r2SCAN meta-GGA predicts that CrNi14Zn [P4/mmm] has a per-atom electron population of the occupied Cr(3d) states of 5.1, a Cr 3d-band center vs. EF (occupied states) of -2.63 eV, a per-atom electron population of the occupied Ni(3d) states of 8.8, a Ni 3d-band center vs. EF (occupied states) of -2.24 eV, a per-atom electron population of the occupied Zn(3d) states of 10 and a Zn 3d-band center vs. EF (occupied states) of -7.36 eV.
r2SCAN meta-GGA predicts that Al1 Pd14 Zn1 [P4/mmm, No. 123] has a per-atom electron population of the occupied Pd(4d) states of 9.3, a Pd 4d-band center vs. EF (occupied states) of -2.59 eV, a per-atom electron population of the occupied Zn(3d) states of 10, a Zn 3d-band center vs. EF (occupied states) of -6.98 eV, a per-atom electron population of the occupied Al(3p) states of 2.0 and an Al 3p-band center vs. EF (occupied states) of -3.94 eV.
r2SCAN meta-GGA gives Co9 Si4 Y1 [I4/mcm, No. 140] a per-atom electron population of the occupied Y(4d) states of 2.2, an Y 4d-band center vs. EF (occupied states) of -2.98 eV, a per-atom electron population of the occupied Co(3d) states of 7.9, a Co 3d-band center vs. EF (occupied states) of -2.44 eV, a per-atom electron population of the occupied Si(3p) states of 3.1 and a Si 3p-band center vs. EF (occupied states) of -4.47 eV.
r2SCAN meta-GGA gives Ir2 Pt1 Y3 Zn3 [P-62m, No. 189] a per-atom electron population of the occupied Zn(3d) states of 10 and a Zn 3d-band center vs. EF (occupied states) of -7.28 eV.
r2SCAN+rVV10 gives C20H20I2N8 [P-1, No. 2] a per-atom electron population of the occupied I(5p) states of 4.7 and an iodine 5p band centre (filled states only, valence band top at zero) of -2.62 eV.
r2SCAN meta-GGA gives Ga1 Pd6 Sc1 [Cmmm, No. 65] a per-atom electron population of the occupied Sc(3d) states of 1.7, a Sc 3d-band center vs. EF (occupied states) of -2.60 eV, a per-atom electron population of the occupied Pd(4d) states of 9.3, a Pd 4d-band center vs. EF (occupied states) of -2.72 eV, a per-atom electron population of the occupied Ga(4s) states of 1.3 and a Ga 4s-band center vs. EF (occupied states) of -6.25 eV.
r2SCAN meta-GGA predicts that Ca2 Ga3 Sn1 [Cm, No. 8] has a per-atom electron population of the occupied Sn(5p) states of 3.1 and a Sn 5p-band center vs. EF (occupied states) of -2.90 eV.
r2SCAN+rVV10 gives Cd1 Mg1 Te2 [P-4m2, No. 115] a per-atom electron population of the occupied Cd(4d) states of 10, a cadmium 4d band centre (filled states only, valence band top at zero) of -7.98 eV, a per-atom electron population of the occupied Te(5s) states of 1.9, a tellurium 5s band centre (filled states only, valence band top at zero) of -10.40 eV, a per-atom electron population of the occupied Te(5p) states of 5.2 and a tellurium 5p band centre (filled states only, valence band top at zero) of -1.68 eV.